DFT results

We ran LAK on r2SCAN geometries on an O atom (bonded to 2 In and 1 Zn; 3.55 Å from the defect) at interstitial H (charge -1; as a hydroxyl; nearest metals Zn at 2.5 Å, Zn at 2.6 Å, Ga at 2.6 Å, Zn at 2.7 Å and Zn at 3.0 Å) in amorphous In-Ga-Zn oxide (In:Ga:Zn = 5:1:6) (remark: such values missed their lab check; a learned potential made the glass; it may ionize in a larger cell; metals trap two of the electrons, and in HSE06 such forms are almost never as stable as charge +1; includes a lasting rearrangement of the glass) and found that its ¹⁷O quadrupole coupling constant (C_Q) is 4.43 MHz. When an O atom (bonded to 3 In and 1 Ga at 1.83 to 2.29 Å) in amorphous multicomponent oxide with In, Ga and Zn cations in a mole ratio of 3:1:1 (quenched, defect-free, sample ID 8) is calculated with LAK on r2SCAN geometries (remark: such values missed their lab check; a learned potential made the glass), the ¹⁷O quadrupole coupling constant (C_Q) is 2.17 MHz. When an O atom (bonded to 4 Zn at 1.92 to 2.11 Å) in amorphous In-Zn-O with In:Zn = 1:5 (quenched, defect-free, sample ID 4) is calculated with LAK on r2SCAN geometries (remark: such values missed their lab check; a learned potential made the glass), the ¹⁷O quadrupole coupling constant (C_Q) is -1.91 MHz. When an O atom (bonded to 3 Zn; to 4 Zn without the defect; 3.51 Å from the defect) at interstitial H (charge +1; as a hydroxyl; nearest metals Zn at 2.3 Å, Zn at 2.4 Å, In at 2.7 Å, Zn at 2.9 Å and Zn at 3.2 Å) in amorphous In-Zn-O with In:Zn = 1:3 is calculated with HSE06 on r2SCAN geometries (remark: such values missed their lab check; a learned potential made the glass; includes a lasting rearrangement of the glass), the ¹⁷O quadrupole coupling constant (C_Q) is 4.23 MHz. We ran r2SCAN with semicore states on an O atom (bonded to 4 Zn at 1.86 to 2.16 Å) in amorphous Ga-Zn-O with Ga:Zn = 1:5 (quenched, defect-free, sample ID 5) (remark: such values missed their lab check; a learned potential made the glass) and found that its ¹⁷O quadrupole coupling constant (C_Q) is 3.20 MHz. When an O atom (bonded to 1 In and 2 Ga; 2.89 Å from the defect) at an O vacancy (charge +2; the missing O was bonded to 1 In and 2 Ga; nearest metals Ga at 1.7 Å, In at 2.4 Å, Ga at 2.9 Å, Ga at 3.0 Å and In at 3.4 Å) in amorphous In-Ga-Zn oxide (In:Ga:Zn = 3:2:1) is calculated with r²SCAN (remark: such values missed their lab check; a learned potential made the glass; includes a lasting rearrangement of the glass), the ¹⁷O quadrupole coupling constant (C_Q) is 5.05 MHz and the ηQ is 0.14. When an O atom (bonded to 2 Ga and 1 Zn; 2.87 Å from the defect) at interstitial H (charge -1; as a hydroxyl; nearest metals Zn at 2.5 Å, Ga at 2.5 Å, Zn at 2.6 Å, Zn at 2.7 Å and Zn at 3.0 Å) in amorphous Ga-Zn-O with Ga:Zn = 1:2 is calculated with r²SCAN (remark: such values missed their lab check; a learned potential made the glass; metals trap two of the electrons, and in HSE06 such forms are almost never as stable as charge +1; includes a lasting rearrangement of the glass), the ¹⁷O quadrupole coupling constant (C_Q) is 5.26 MHz and the ηQ is 0.38. When an O atom (bonded to 1 In and 2 Ga; 3.36 Å from the defect) at interstitial H (charge -1; as a hydroxyl; nearest metals Ga at 2.4 Å, Ga at 2.5 Å, Ga at 2.8 Å, In at 2.9 Å and In at 3.2 Å) in amorphous In-Ga-O with In:Ga = 1:2 is calculated with HSE06 on r2SCAN geometries (remark: such values missed their lab check; a learned potential made the glass; metals trap two of the electrons, and in HSE06 such forms are almost never as stable as charge +1; includes a lasting rearrangement of the glass), the ¹⁷O quadrupole coupling constant (C_Q) is 5.02 MHz. When an O atom (bonded to 4 In; 3.41 Å from the defect) at interstitial H (charge +1; as a hydroxyl; nearest metals Zn at 2.4 Å, In at 2.8 Å, In at 2.8 Å, In at 2.9 Å and In at 3.2 Å) in amorphous In-Zn-O with In:Zn = 2:1 is calculated with LAK on r2SCAN geometries (remark: such values missed their lab check; a learned potential made the glass), the ¹⁷O quadrupole coupling constant (C_Q) is 1.55 MHz. When an O atom (bonded to 3 Ga; 2.51 Å from the defect) at an O vacancy with one H 3.0 Å away (charge -1; as H on metal; the missing O was bonded to 3 Ga; the metals nearest to the vacant site are Ga at 1.0 Å, Ga at 1.8 Å, Ga at 2.5 Å, Ga at 3.0 Å and Ga at 3.2 Å) in amorphous Ga2O3 is calculated with LAK on r2SCAN geometries (remark: such values missed their lab check; a learned potential made the glass; metals trap two of the electrons; includes a lasting rearrangement of the glass), the ¹⁷O quadrupole coupling constant (C_Q) is 5.83 MHz. We ran HSE06 on r2SCAN geometries on an O atom (bonded to 3 Ga; 2.66 Å from the defect) at an O vacancy (charge 0; the missing O was bonded to 1 In, 1 Ga and 1 Zn; nearest metals Ga at 1.6 Å, Zn at 1.8 Å, In at 2.5 Å, Zn at 3.2 Å and Ga at 3.3 Å) in amorphous In-Ga-Zn oxide (In:Ga:Zn = 1:2:1) (remark: such values missed their lab check; a learned potential made the glass) and found that its ¹⁷O quadrupole coupling constant (C_Q) is 5.22 MHz. When an O atom (bonded to 2 Ga and 1 Zn; 2.89 Å from the defect) at an O vacancy with one H 3.8 Å away (charge -1; as H on metal; the missing O was bonded to 3 Ga; the metals nearest to the vacant site are Ga at 1.4 Å, In at 2.1 Å, Zn at 2.4 Å, Ga at 3.3 Å and Ga at 3.4 Å) in amorphous multicomponent oxide with In, Ga and Zn cations in a mole ratio of 1:3:2 is calculated with HSE06 on r2SCAN geometries (remark: such values missed their lab check; a learned potential made the glass; metals trap two of the electrons, and in HSE06 such forms are almost never as stable as charge +1), the ¹⁷O quadrupole coupling constant (C_Q) is 5.38 MHz.